Calculated properties

β-gallium oxide (C2/m), interstitial C (C$_{i}$), direction-averaged, q = +4, n$_{def}$ = 1e20 cm⁻³, carrier-phonon scattering not included | HSE06 (partly with r2SCAN force constants) + T-matrix and Boltzmann transport (remark: the same calculation in r2SCAN missed its lab check on dopants that give free carriers; the defect's scattering is probably a little low; rough, as a distortion around the defect is nearly unstable) | lattice thermal conductivity at 300 K (with only the defect's force-constant change, as if it had no mass) 8.65 W/(m K)
rhombohedral indium gallium zinc oxide (ZnInGaO$_4$) (R3m), Ce dopant on a Zn site (CeZn), ordered cell, q = +2, no phonon-electron scattering, n$_{def}$ = 1e20 cm⁻³, isotropic average | HSE06 (partly with r2SCAN force constants) + T-matrix and Boltzmann transport (remark: the same calculation in r2SCAN missed its lab check on dopants that give free carriers; the defect's scattering is probably a little low; the real, disordered material conducts heat much less well) | lattice thermal conductivity at 300 K (free paths limited by boundaries to 20 nm) 4.69 W/(m K) | lattice thermal conductivity at 300 K (free paths limited by boundaries to 100 nm) 7.11 W/(m K) | lattice thermal conductivity at 300 K (free paths limited by boundaries to 1000 nm) 10.4 W/(m K)
zinc-blende indium phosphide, interstitial C (C$_{i}$), net charge +2 per defect, number density 1 x 10^20/cm^3, scattering by free charge carriers excluded | r2SCAN + T-matrix and Boltzmann transport (remark: this method missed its lab check on dopants that give free carriers; the defect's scattering is probably a little low) | lattice thermal conductivity at 300 K (free paths limited by boundaries to 20 nm) 3.20 W/(m K) | lattice thermal conductivity at 300 K (free paths limited by boundaries to 100 nm) 5.61 W/(m K) | lattice thermal conductivity at 300 K (free paths limited by boundaries to 1000 nm) 8.35 W/(m K)